Calculated properties

PET-OMat-S (machine-learned potential) predicts that orthorhombic PtRhRuV (space group Pmmm) has a compression modulus of 255 GPa.

PBEsol predicts that monoclinic Cu<sub>3</sub>Ga<sub>2</sub>ScO<sub>6</sub> (space group C2/m) (remark: doubtful: it relaxed to a cell whose proportions differ from the given one's by over 8%) has a compression modulus of 158 GPa.

PBEsol gives cubic ZnCuPtHf (space group F-43m) a compression modulus of 171 GPa.

HSE06 gives EuIr3B2 (space group P6/mmm) a compression modulus of 246 GPa.

LDA predicts that trigonal Al<sub>2</sub>SrC<sub>2</sub> (space group P-3m1) has a compression modulus of 129 GPa.

PBEsol predicts that orthorhombic PbAl<sub>3</sub>Ta<sub>2</sub> (space group Fmmm) has a compression modulus of 102 GPa.

PET-OMAD-S (machine-learned potential) gives Cd6SeSTe4 (space group C2) a compression modulus of 50 GPa.

PET-OMAD-S (machine-learned potential) gives orthorhombic Mg<sub>2</sub>Cd<sub>2</sub>STe<sub>3</sub> (space group Pmm2) a compression modulus of 41 GPa.

HSE06 gives CaPtAu2 (space group P4/mmm) a compression modulus of 112 GPa.

PBEsol predicts that tetragonal Cd<sub>2</sub>CuMgSe<sub>4</sub> (space group I-42m) has a compression modulus of 55 GPa.

PBEsol gives tetragonal ZnAuIrZr (space group I-4m2) a compression modulus of 189 GPa.

PET-OMAD-S (machine-learned potential) predicts that monoclinic WTa<sub>3</sub>As<sub>4</sub> (space group C2) has a compression modulus of 188 GPa.

PET-MAD-S 1.6 (machine-learned potential) gives Ca3SnF2 (space group Cmcm) a compression modulus of 41 GPa.

HSE12s gives LaMo2Ga2C (space group P4/mmm) a compression modulus of 159 GPa.

SevenNet-l3i5 (machine-learned potential) gives rhombohedral CuCo<sub>3</sub>Ti<sub>2</sub> (space group R-3m) a compression modulus of 187 GPa.

HISS gives tetragonal HgAgCuI<sub>4</sub> (space group I-4) a compression modulus of 13 GPa.

r2SCAN predicts that tetragonal ZnBeSi<sub>2</sub>Sb<sub>4</sub> (space group I-4) has a compression modulus of 60 GPa.

rVV10 gives monoclinic Ga<sub>4</sub>Br<sub>3</sub>Cl (space group Cm) a compression modulus of 18 GPa.

PBEsol gives trigonal VTi<sub>3</sub>C<sub>2</sub>Sb<sub>2</sub> (space group P3m1) a compression modulus of 157 GPa.

PBEsol gives Zr3IrNi2Zn3 (space group P-62m) a compression modulus of 154 GPa.

r2SCAN gives rhombohedral AlGaTe<sub>3</sub> (space group R32) a compression modulus of 55 GPa.

PBEsol predicts that trigonal Pd<sub>2</sub>LaSrSb<sub>2</sub> (space group P-3m1) has a compression modulus of 72 GPa.

PBEsol predicts that rhombohedral TiCaLa<sub>2</sub>O<sub>6</sub> (space group R-3) has a compression modulus of 122 GPa.

LDA gives tetragonal YLaO<sub>2</sub>H<sub>2</sub> (space group P-4m2) (1:1 superlattice) a compression modulus of 129 GPa.

PBEsol predicts that BaAuAgGe2 (space group I-4m2) has a compression modulus of 73 GPa.

HSE06 gives SrZrAu2 (space group P4/mmm) a compression modulus of 77 GPa.

PBEsol gives trigonal Zn<sub>3</sub>HgS<sub>3</sub>Te (space group P3m1) a compression modulus of 63 GPa.

PET-MAD-S 1.6 (machine-learned potential) gives tetragonal CaSr<sub>4</sub>S<sub>5</sub> (space group I4/mmm) a compression modulus of 54 GPa.

SevenNet-0 (machine-learned potential) gives LuPd4In (space group F-43m) a compression modulus of 143 GPa.

PBEsol predicts that Be2SnPbSb4 (space group I-4) has a compression modulus of 49 GPa.

PBEsol predicts that triclinic ZnCdMgS<sub>3</sub> (space group P1) has a compression modulus of 65 GPa.

Stillinger-Weber (force field) gives Cd3SSeTe (space group Imm2) a compression modulus of 50 GPa.